ordered Cd0.2Zn0.8S in I-4m2, +3% biaxial strain in the (110) plane by PET-MAD-S 1.6 (machine-learned potential) -> atomic volume 21.0 Å³ per atom